Computed values

anatase HfO$_{2}$ | GGA-PBEsol (remark: doubtful) | energy relative to the fluorite phase -35.83 meV/atom
monoclinic ZrO2 in P21/c | DFT-LDA | energy relative to the fluorite phase -16.50 meV/atom